Computed values

formula, space group, theory, remark, result, experimental value
CaHfIr2Al, I-4m2, PET-OMat-S (machine-learned potential), -, Voigt–Reuss–Hill shear modulus 35.92 GPa; VRH Young's modulus 97.94 GPa; c11 146.4 GPa; c12 101.7 GPa; c13 94.55 GPa; c33 211.5 GPa, -
Mg2SnGeN4, Pc, PET-OMAD-S+D3(BJ) (machine-learned potential), -, Voigt–Reuss–Hill shear modulus 70.03 GPa; VRH Young's modulus 180.9 GPa; max. Γ phonon freq. (computed cell) 723.6 cm^-1; formation energy referenced to the Pna21 phases of MgGeN2 and MgSnN2 3.581 meV/atom; ν_VRH 0.292; longitudinal wave velocity of the polycrystalline aggregate 6.981 km s⁻¹, -
Ba2Mn2FeCoP4, C222, PET-OMat-S (machine-learned potential), -, Voigt–Reuss–Hill shear modulus 44.71 GPa; VRH Young's modulus 110.4 GPa; max. Γ phonon freq. (computed cell) 399.0 cm^-1; formation energy referenced to the I-4m2 phases of BaMnCoP2 and BaMnFeP2 -0.616 meV/atom; ν_VRH 0.235; longitudinal wave velocity of the polycrystalline aggregate 4.799 km s⁻¹, -
HfFeIrTl, F-43m, MACE-MPA-0 (machine-learned potential), -, Voigt–Reuss–Hill shear modulus 56.54 GPa; VRH Young's modulus 151.8 GPa; c11 192.4 GPa; c12 145.1 GPa; c44 99.86 GPa; ν_VRH 0.343, -
Au2HgPbTe4, I-42m, MACE-MPA-0 (machine-learned potential), -, Voigt–Reuss–Hill shear modulus 6.64 GPa; VRH Young's modulus 18.69 GPa; c11 38.94 GPa; c12 30.78 GPa; c13 31.35 GPa; c33 40.90 GPa, -
Al3P2As, I-4m2, PET-OMat-S (machine-learned potential), -, Voigt–Reuss–Hill shear modulus 44.05 GPa; VRH Young's modulus 111.0 GPa; c11 145.1 GPa; c12 30.41 GPa; c13 56.68 GPa; c33 116.6 GPa, -
K2SnMg2Te4, C2/m, DFT-PBEsol, -, Voigt–Reuss–Hill shear modulus 11.21 GPa; VRH Young's modulus 28.47 GPa; ν_VRH 0.270; longitudinal wave velocity of the polycrystalline aggregate 2.931 km s⁻¹; polycrystalline shear wave velocity 1.645 km s⁻¹, -
CdAlBiSe, R3m, PET-OMAD-S (machine-learned potential), -, Voigt–Reuss–Hill shear modulus 17.18 GPa; VRH Young's modulus 45.66 GPa; c11 71.79 GPa; c12 33.84 GPa; c13 27.47 GPa; c33 78.09 GPa, -
BaYS2F, P4/mmm, PET-MAD-S 1.6+D3(BJ) (machine-learned potential), -, Voigt–Reuss–Hill shear modulus 38.19 GPa; VRH Young's modulus 96.32 GPa; c11 148.2 GPa; c12 30.20 GPa; c13 19.67 GPa; c33 169.4 GPa, -
Cd5STe3Se, P1, PET-OMAD-S (machine-learned potential), -, Voigt–Reuss–Hill shear modulus 14.07 GPa; VRH Young's modulus 38.25 GPa; max. Γ phonon freq. (computed cell) 258.1 cm^-1; formation energy referenced to the I-4 phases of Cd5STe4 and Cd5SSe4 4.450 meV/atom; ν_VRH 0.359; longitudinal wave velocity of the polycrystalline aggregate 3.357 km s⁻¹, -
titanium orthosilicate, I-4, rigid-ion Morse (force field), -, Voigt–Reuss–Hill shear modulus 34.40 GPa; VRH Young's modulus 93.33 GPa; c11 132.7 GPa; c12 96.51 GPa; c44 52.79 GPa; ν_VRH 0.357, -
PbSn3Se2S2, Cmmm, DFT (LDA), -, Voigt–Reuss–Hill shear modulus 34.10 GPa; VRH Young's modulus 86.79 GPa; max. Γ phonon freq. (computed cell) 213.3 cm^-1; ν_VRH 0.273; longitudinal wave velocity of the polycrystalline aggregate 4.085 km s⁻¹; polycrystalline shear wave velocity 2.284 km s⁻¹, -
Sr2ZnBiAs, Cmc21, PET-OMat-S+D3(BJ) (machine-learned potential), -, Voigt–Reuss–Hill shear modulus 25.66 GPa; VRH Young's modulus 62.35 GPa; ν_VRH 0.215; longitudinal wave velocity of the polycrystalline aggregate 3.496 km s⁻¹; polycrystalline shear wave velocity 2.107 km s⁻¹; elastic Debye temperature θ_D 222.9 K, -
Pt2AgCu3, P4/mmm, EAM (force field), doubtful: it relaxed to a cell whose proportions differ from the given one's by over 8%, Voigt–Reuss–Hill shear modulus 49.36 GPa; VRH Young's modulus 133.3 GPa; c11 227.3 GPa; c12 90.24 GPa; c13 131.2 GPa; c33 178.2 GPa, -
Ga3Al3P2Sb4, P3m1, DFT-PBEsol, -, Voigt–Reuss–Hill shear modulus 32.17 GPa; VRH Young's modulus 81.77 GPa; c11 104.3 GPa; c12 40.23 GPa; c13 29.29 GPa; c33 129.7 GPa, -
In4NP2As, P3m1, DFT-HSE06, -, Voigt–Reuss–Hill shear modulus 31.71 GPa; VRH Young's modulus 83.14 GPa; c11 112.8 GPa; c12 54.63 GPa; c13 45.39 GPa; c33 145.6 GPa, -
TaNi5, C2/m, MACE-MPA-0 (machine-learned potential), -, Voigt–Reuss–Hill shear modulus 84.42 GPa; VRH Young's modulus 223.2 GPa; ν_VRH 0.322; longitudinal wave velocity of the polycrystalline aggregate 5.413 km s⁻¹; polycrystalline shear wave velocity 2.772 km s⁻¹; elastic Debye temperature θ_D 404.4 K, -
bismuth oxyselenide, I4/mmm, DFT-PBEsol, -, Voigt–Reuss–Hill shear modulus 34.45 GPa; VRH Young's modulus 91.38 GPa; c11 165.0 GPa; c12 78.53 GPa; c13 47.82 GPa, Young's modulus = 59.9 GPa
V2Pd, P4/nmm, PET-OMAD-S (machine-learned potential), -, Voigt–Reuss–Hill shear modulus 50.81 GPa; VRH Young's modulus 139.8 GPa; c11 242.1 GPa; c12 159.8 GPa; c13 163.4 GPa; c33 233.7 GPa, -
GaSb3N3As, P3m1, PET-OMAD-S (machine-learned potential), doubtful: the cell is unstable against strain in DFT, Voigt–Reuss–Hill shear modulus 22.76 GPa; VRH Young's modulus 59.60 GPa; c11 79.05 GPa; c12 45.50 GPa; c13 29.96 GPa; c33 100.4 GPa, -
CsBeSb, P-6m2, PET-OMAD-S (machine-learned potential), -, Voigt–Reuss–Hill shear modulus 21.84 GPa; VRH Young's modulus 52.68 GPa; c11 79.96 GPa; c12 17.84 GPa; c13 8.24 GPa; c33 49.86 GPa, -
Al2B5N6P, R3m, PET-MAD-S 1.6 (machine-learned potential), -, Voigt–Reuss–Hill shear modulus 170.3 GPa; VRH Young's modulus 422.0 GPa; c11 470.0 GPa; c12 174.0 GPa; c13 106.2 GPa; c33 729.4 GPa, -
NaAgS, P63/mmc, DFT-PBEsol, -, Voigt–Reuss–Hill shear modulus 13.78 GPa; VRH Young's modulus 37.19 GPa; c11 103.5 GPa; c12 81.11 GPa; c13 21.00 GPa; c33 29.46 GPa, -
AlIn3GeO8, Cm, MACE-MPA-0+D3(BJ) (machine-learned potential), -, Voigt–Reuss–Hill shear modulus 48.60 GPa; VRH Young's modulus 126.3 GPa; ν_VRH 0.299; longitudinal wave velocity of the polycrystalline aggregate 5.363 km s⁻¹; polycrystalline shear wave velocity 2.872 km s⁻¹; elastic Debye temperature θ_D 412.6 K, -
SrSi4O9, P-6c2, rigid-ion Morse (force field), -, Voigt–Reuss–Hill shear modulus 26.89 GPa; VRH Young's modulus 75.09 GPa; c11 185.0 GPa; c12 60.59 GPa; c13 83.37 GPa; c33 292.6 GPa, -
GaAl4P2As3, R3m, PET-OMat-S (machine-learned potential), -, Voigt–Reuss–Hill shear modulus 42.36 GPa; VRH Young's modulus 106.0 GPa; c11 135.0 GPa; c12 43.62 GPa; c13 34.59 GPa; c33 145.6 GPa, -
RbCdBiBr3Cl3, P1, DFT-r2SCAN, -, Voigt–Reuss–Hill shear modulus 4.87 GPa; VRH Young's modulus 13.00 GPa; ν_VRH 0.334; longitudinal wave velocity of the polycrystalline aggregate 2.249 km s⁻¹; polycrystalline shear wave velocity 1.123 km s⁻¹, -
YAuSTe, R-3m, PET-OMAD-S (machine-learned potential), -, Voigt–Reuss–Hill shear modulus 12.01 GPa; VRH Young's modulus 33.99 GPa; c11 83.23 GPa; c12 71.78 GPa; c13 47.81 GPa; c33 96.44 GPa, -
ordered InP0.4As0.6, C2, GFN1-xTB (tight binding), -, Voigt–Reuss–Hill shear modulus 18.34 GPa; VRH Young's modulus 49.82 GPa; ν_VRH 0.358; Vickers hardness (empirical model) 2.770 GPa; longitudinal wave velocity of the polycrystalline aggregate 3.988 km s⁻¹; polycrystalline shear wave velocity 1.875 km s⁻¹, -
Ta2NbAl9, Fmmm, MACE-MPA-0 (machine-learned potential), -, Voigt–Reuss–Hill shear modulus 116.5 GPa; VRH Young's modulus 281.8 GPa; ν_VRH 0.209; longitudinal wave velocity of the polycrystalline aggregate 7.087 km s⁻¹; polycrystalline shear wave velocity 4.300 km s⁻¹; elastic Debye temperature θ_D 569.6 K, -
ZnAlAsTe, R3m, PET-OMat-S (machine-learned potential), -, Voigt–Reuss–Hill shear modulus 29.42 GPa; VRH Young's modulus 74.54 GPa; c11 98.39 GPa; c12 31.94 GPa; c13 27.96 GPa; c33 107.1 GPa, -
K2InBiI6, R3, PET-OMat-S (machine-learned potential), -, Voigt–Reuss–Hill shear modulus 4.17 GPa; VRH Young's modulus 11.09 GPa; c11 17.51 GPa; c12 9.20 GPa; c13 8.69 GPa; c33 12.20 GPa, -